DFT results

## CaPr$_2$YZn$_2$ in #123, element: Ca
PBEsol, harmonic results
1D u$_{rms}$ (Ca, 298 K, PBEsol): 0.130 Å